Within RPBE, NaCl-type stannous selenide is found to have a heat of formation of -0.37 eV/atom. Experimentally, SnSe (Pnma) has a formation enthalpy of -0.46 eV/atom (298.15 K). Within DFT (r2SCAN), hexagonal KCa4AsO3 [P-6m2] is found to have a heat of formation of -2.12 eV/atom.